Simulation summary

Formula; Space group; Functional; Result
tetragonal Li₂Ag₂Au₂InAl; P-4m2, No. 115; DFT-r2SCAN; "unscreened intraband plasma energy 7.73 eV; minimum unscreened ħω_p over polarizations 7.64 eV; LSPR quality factor −ε′/ε″ (λ = 633 nm) 2.1; solar absorptance at zero transmittance 21 %; visible light transmittance of a 10 nm film 44 %; hyperbolic window width 0.00 eV"
Sc3Pt5; Cmmm; DFT-r2SCAN; "unscreened intraband plasma energy 3.90 eV; minimum unscreened ħω_p over polarizations 3.18 eV; lowest-energy plasmon 11.83 eV; LSPR quality factor −ε′/ε″ (λ = 633 nm) 0.08; solar absorptance at zero transmittance 43 %; visible light transmittance of a 10 nm film 26 %"
hexagonal LaAu₃Al; P6₃/mmc, No. 194; DFT-r2SCAN; "unscreened intraband plasma energy 4.45 eV; minimum unscreened ħω_p over polarizations 4.31 eV; lowest-energy plasmon 11.17 eV; LSPR quality factor −ε′/ε″ (λ = 633 nm) 0.45; solar absorptance at zero transmittance 36 %; visible light transmittance of a 10 nm film 29 %"
monoclinic La₄IrTeSe₂; P2/m, No. 10; r2SCAN+rVV10; "unscreened intraband plasma energy 2.34 eV; minimum unscreened ħω_p over polarizations 1.73 eV; lowest-energy plasmon 11.28 eV; solar absorptance at zero transmittance 66 %; visible light transmittance of a 10 nm film 59 %; hyperbolic window width 0.00 eV"
Au5In6; C2/m; DFT-r2SCAN; "unscreened intraband plasma energy 5.73 eV; minimum unscreened ħω_p over polarizations 5.18 eV; lowest-energy plasmon 9.90 eV; LSPR quality factor −ε′/ε″ (λ = 633 nm) 1.3; solar absorptance at zero transmittance 18 %; visible light transmittance of a 10 nm film 20 %"
Ag3Zn8; C2/m; DFT-r2SCAN; "unscreened intraband plasma energy 7.86 eV; minimum unscreened ħω_p over polarizations 6.72 eV; lowest-energy plasmon 10.97 eV; LSPR quality factor −ε′/ε″ (λ = 633 nm) 1.1; solar absorptance at zero transmittance 19 %; visible light transmittance of a 10 nm film 17 %"
cubic ScCoPtGa; F-43m, No. 216; DFT-r2SCAN; "unscreened intraband plasma energy 4.15 eV; lowest-energy plasmon 14.59 eV; solar absorptance at zero transmittance 48 %; visible light transmittance of a 10 nm film 26 %; average interband ε₂ between 800 and 2500 nm 18"
Mg6ZnBi; Amm2; DFT-r2SCAN; "unscreened intraband plasma energy 5.54 eV; minimum unscreened ħω_p over polarizations 4.90 eV; lowest-energy plasmon 11.63 eV; LSPR quality factor −ε′/ε″ (λ = 633 nm) 1.2; solar absorptance at zero transmittance 19 %; visible light transmittance of a 10 nm film 15 %"
Ni2RuPt; P4/mmm; DFT-r2SCAN; "unscreened intraband plasma energy 5.77 eV; minimum unscreened ħω_p over polarizations 4.78 eV; lowest-energy plasmon 23.58 eV; LSPR quality factor −ε′/ε″ (λ = 633 nm) 0.96; solar absorptance at zero transmittance 21 %; visible light transmittance of a 10 nm film 14 %"
tetragonal La₂PtZn₃Al₄; P-4m2, No. 115; DFT-r2SCAN; "unscreened intraband plasma energy 4.47 eV; minimum unscreened ħω_p over polarizations 4.14 eV; lowest-energy plasmon 13.21 eV; LSPR quality factor −ε′/ε″ (λ = 633 nm) 0.09; solar absorptance at zero transmittance 40 %; visible light transmittance of a 10 nm film 22 %"
tetragonal Ca₂Zn₃AlGe₄; P-4m2, No. 115; DFT-r2SCAN; "unscreened intraband plasma energy 5.10 eV; minimum unscreened ħω_p over polarizations 0.96 eV; lowest-energy plasmon 14.12 eV; solar absorptance at zero transmittance 42 %; visible light transmittance of a 10 nm film 19 %; hyperbolic window width 0.96 eV"
orthorhombic Sr₂Rh₄Sn₃; Cmce, No. 64; DFT-r2SCAN; "unscreened intraband plasma energy 2.54 eV; minimum unscreened ħω_p over polarizations 2.42 eV; lowest-energy plasmon 12.69 eV; LSPR quality factor −ε′/ε″ (λ = 633 nm) 0.28; solar absorptance at zero transmittance 41 %; visible light transmittance of a 10 nm film 30 %"
monoclinic SrZn₁₁Al; C2/m, No. 12; DFT-r2SCAN; "unscreened intraband plasma energy 5.58 eV; minimum unscreened ħω_p over polarizations 4.66 eV; lowest-energy plasmon 12.07 eV; LSPR quality factor −ε′/ε″ (λ = 633 nm) 0.61; solar absorptance at zero transmittance 25 %; visible light transmittance of a 10 nm film 11 %"
orthorhombic MgNi₂Ge; Cmcm, No. 63; DFT-r2SCAN; "unscreened intraband plasma energy 4.27 eV; minimum unscreened ħω_p over polarizations 3.35 eV; lowest-energy plasmon 16.72 eV; LSPR quality factor −ε′/ε″ (λ = 633 nm) 0.09; solar absorptance at zero transmittance 43 %; visible light transmittance of a 10 nm film 27 %"
monoclinic Ba₆SbS₂Cl₃; C2/m, No. 12; r2SCAN+rVV10; "unscreened intraband plasma energy 3.03 eV; minimum unscreened ħω_p over polarizations 2.93 eV; lowest-energy plasmon 1.46 eV; width of the transparent region above the plasmon frequency 0.62 eV; solar absorptance at zero transmittance 67 %; visible light transmittance of a 10 nm film 82 %"
trigonal Ca₃Au₄Zn₂Sn₂; P-3m1, No. 164; DFT-r2SCAN; "unscreened intraband plasma energy 5.39 eV; minimum unscreened ħω_p over polarizations 4.32 eV; lowest-energy plasmon 11.40 eV; LSPR quality factor −ε′/ε″ (λ = 633 nm) 0.70; solar absorptance at zero transmittance 34 %; visible light transmittance of a 10 nm film 33 %"
YIrPtSi2; P4/nmm; DFT-r2SCAN; "unscreened intraband plasma energy 4.16 eV; minimum unscreened ħω_p over polarizations 2.43 eV; lowest-energy plasmon 19.13 eV; solar absorptance at zero transmittance 48 %; visible light transmittance of a 10 nm film 30 %; hyperbolic window width 0.00 eV"
Hf2ZrO; Pnna; DFT-r2SCAN; "unscreened intraband plasma energy 2.91 eV; minimum unscreened ħω_p over polarizations 1.80 eV; lowest-energy plasmon 15.74 eV; solar absorptance at zero transmittance 48 %; visible light transmittance of a 10 nm film 25 %; hyperbolic window width 0.00 eV"
monoclinic Ca₃Ni₄Al₂; C2/m, No. 12; DFT-r2SCAN; "unscreened intraband plasma energy 4.08 eV; minimum unscreened ħω_p over polarizations 2.33 eV; lowest-energy plasmon 11.72 eV; LSPR quality factor −ε′/ε″ (λ = 633 nm) 0.37; solar absorptance at zero transmittance 39 %; visible light transmittance of a 10 nm film 35 %"
ScNbW4; F-43m; DFT-r2SCAN; "unscreened intraband plasma energy 4.51 eV; lowest-energy plasmon 20.74 eV; solar absorptance at zero transmittance 41 %; visible light transmittance of a 10 nm film 12 %; average interband ε₂ between 800 and 2500 nm 28"
MgCu6Si2; P4/mmm; DFT-r2SCAN; "unscreened intraband plasma energy 6.38 eV; minimum unscreened ħω_p over polarizations 5.24 eV; lowest-energy plasmon 15.44 eV; LSPR quality factor −ε′/ε″ (λ = 633 nm) 0.78; solar absorptance at zero transmittance 33 %; visible light transmittance of a 10 nm film 32 %"
Cu3ScTe4; P-43m; r2SCAN+rVV10; "unscreened intraband plasma energy 3.60 eV; lowest-energy plasmon 15.55 eV; solar absorptance at zero transmittance 61 %; visible light transmittance of a 10 nm film 80 %; average interband ε₂ between 800 and 2500 nm 9.6"
rhombohedral Sc₂PtAl₃; R-3m, No. 166; DFT-r2SCAN; "unscreened intraband plasma energy 4.36 eV; minimum unscreened ħω_p over polarizations 4.12 eV; lowest-energy plasmon 16.35 eV; LSPR quality factor −ε′/ε″ (λ = 633 nm) 0.37; solar absorptance at zero transmittance 39 %; visible light transmittance of a 10 nm film 30 %"
Ta2MnFe3; R-3m; DFT-r2SCAN; "unscreened intraband plasma energy 3.56 eV; lowest-energy plasmon 20.57 eV; solar absorptance at zero transmittance 39 %; visible light transmittance of a 10 nm film 14 %; hyperbolic window width 0.00 eV; average interband ε₂ between 800 and 2500 nm 40"